Calculated properties

Within r2SCAN meta-GGA, ZrTi2Ir2In3 intermetallic in Amm2 is found to have an interband ε2 (0.5 eV) of 43, an interband ε2 (0.75 eV) of 66, an interband ε2 (1 eV) of 53, an interband ε2 (1.25 eV) of 41, an interband ε2 (1.5 eV) of 42 and an interband ε2 (2 eV) of 25.
YAu3Zn2 intermetallic in P6_3/mmc was studied in r2SCAN meta-GGA, where its interband ε2 (3 eV) equals 7.1 and its interband ε2 (5 eV) equals 6.3.
Within r2SCAN meta-GGA, AgAl6 intermetallic in R-3m is found to have an interband ε2 (3 eV) of 8.8 and an interband ε2 (5 eV) of 1.9.
Ca2Cu3ZnAs4 (calcium copper zinc arsenide) in P-4m2 was studied in r2SCAN meta-GGA, where its interband ε2 (3 eV) equals 16 and its interband ε2 (5 eV) equals 8.6.
La3P2Te in P-3m1 was studied in r2SCAN+rVV10, where its interband ε2 (0.5 eV) equals 6.9, its interband ε2 (0.75 eV) equals 20, its interband ε2 (1 eV) equals 4.8, its interband ε2 (1.25 eV) equals 2.1, its interband ε2 (1.5 eV) equals 1.1 and its interband ε2 (2 eV) equals 2.8.
Within r2SCAN meta-GGA, LaCoAl intermetallic in P2_1/c is found to have an interband ε2 (3 eV) of 17 and an interband ε2 (5 eV) of 7.7.
HgBiSb (mercury bismuth antimonide) in C2/m was studied in r2SCAN+rVV10, where its interband ε2 (0.5 eV) equals 300, its interband ε2 (0.75 eV) equals 126, its interband ε2 (1 eV) equals 47, its interband ε2 (1.25 eV) equals 42, its interband ε2 (1.5 eV) equals 30 and its interband ε2 (2 eV) equals 8.6.
Within r2SCAN meta-GGA, YHf2B6 (yttrium hafnium boride) in P6/mmm is found to have an interband ε2 (3 eV) of 14 and an interband ε2 (5 eV) of 7.7.
Within r2SCAN meta-GGA, LaRuIr2Ga4 intermetallic in R-3m is found to have an interband ε2 (3 eV) of 13 and an interband ε2 (5 eV) of 7.5.
Within r2SCAN meta-GGA, ScPd2 intermetallic in C2/m is found to have an interband ε2 (0.5 eV) of 24, an interband ε2 (0.75 eV) of 26, an interband ε2 (1 eV) of 28, an interband ε2 (1.25 eV) of 22, an interband ε2 (1.5 eV) of 18 and an interband ε2 (2 eV) of 19.
ScNi2P2 (scandium nickel phosphide) in I4/mmm was studied in r2SCAN meta-GGA, where its interband ε2 (3 eV) equals 12 and its interband ε2 (5 eV) equals 7.7.
SrCa2GeO in P4/mmm was studied in r2SCAN meta-GGA, where its interband ε2 (0.5 eV) equals 5.7, its interband ε2 (0.75 eV) equals 6.6, its interband ε2 (1 eV) equals 7.0, its interband ε2 (1.25 eV) equals 7.4, its interband ε2 (1.5 eV) equals 7.9 and its interband ε2 (2 eV) equals 8.7.
Y3Al2Sn2 intermetallic in Immm was studied in r2SCAN meta-GGA, where its interband ε2 (0.5 eV) equals 26, its interband ε2 (0.75 eV) equals 21, its interband ε2 (1 eV) equals 14, its interband ε2 (1.25 eV) equals 12, its interband ε2 (1.5 eV) equals 14 and its interband ε2 (2 eV) equals 20.
CaAgZnIn intermetallic in F-43m was studied in r2SCAN meta-GGA, where its interband ε2 (3 eV) equals 9.6 and its interband ε2 (5 eV) equals 5.5.
Within r2SCAN meta-GGA, HfNbCAs in P-6m2 is found to have an interband ε2 (0.5 eV) of 52, an interband ε2 (0.75 eV) of 40, an interband ε2 (1 eV) of 42, an interband ε2 (1.25 eV) of 36, an interband ε2 (1.5 eV) of 31 and an interband ε2 (2 eV) of 19.
MgHf3Zr4N8 (magnesium hafnium zirconium nitride) in R-3m was studied in r2SCAN meta-GGA, where its interband ε2 (0.5 eV) equals 43, its interband ε2 (0.75 eV) equals 29, its interband ε2 (1 eV) equals 19, its interband ε2 (1.25 eV) equals 14, its interband ε2 (1.5 eV) equals 6.6 and its interband ε2 (2 eV) equals 2.1.
Within r2SCAN meta-GGA, MoCr intermetallic in Imma is found to have an interband ε2 (0.5 eV) of 31, an interband ε2 (0.75 eV) of 23, an interband ε2 (1 eV) of 23, an interband ε2 (1.25 eV) of 31, an interband ε2 (1.5 eV) of 39 and an interband ε2 (2 eV) of 44.
Within r2SCAN meta-GGA, Mg2Au3 intermetallic in I4/mmm is found to have an interband ε2 (0.5 eV) of 62, an interband ε2 (0.75 eV) of 53, an interband ε2 (1 eV) of 40, an interband ε2 (1.25 eV) of 30, an interband ε2 (1.5 eV) of 22 and an interband ε2 (2 eV) of 11.
V3CrMn2 intermetallic in P4/mmm was studied in r2SCAN meta-GGA, where its interband ε2 (0.5 eV) equals 48, its interband ε2 (0.75 eV) equals 48, its interband ε2 (1 eV) equals 32, its interband ε2 (1.25 eV) equals 25, its interband ε2 (1.5 eV) equals 21 and its interband ε2 (2 eV) equals 19.
Mg3Ir2P2 (magnesium iridium phosphide) in Cmcm was studied in r2SCAN meta-GGA, where its interband ε2 (3 eV) equals 9.6 and its interband ε2 (5 eV) equals 8.1.
Within r2SCAN meta-GGA, CaPdP (calcium palladium phosphide) in P-6m2 is found to have an interband ε2 (0.5 eV) of 4.4, an interband ε2 (0.75 eV) of 8.4, an interband ε2 (1 eV) of 20, an interband ε2 (1.25 eV) of 5.2, an interband ε2 (1.5 eV) of 3.8 and an interband ε2 (2 eV) of 9.8.
Within r2SCAN meta-GGA, NbIrB3 (niobium iridium boride) in Cmcm is found to have an interband ε2 (0.5 eV) of 61, an interband ε2 (0.75 eV) of 41, an interband ε2 (1 eV) of 33, an interband ε2 (1.25 eV) of 33, an interband ε2 (1.5 eV) of 30 and an interband ε2 (2 eV) of 21.
Within r2SCAN meta-GGA, V5Si3N in P6_3/mcm is found to have an interband ε2 (0.5 eV) of 112, an interband ε2 (0.75 eV) of 56, an interband ε2 (1 eV) of 39, an interband ε2 (1.25 eV) of 31, an interband ε2 (1.5 eV) of 25 and an interband ε2 (2 eV) of 18.
LaCuAu11 intermetallic in C2/m was studied in r2SCAN meta-GGA, where its interband ε2 (3 eV) equals 9.0 and its interband ε2 (5 eV) equals 5.4.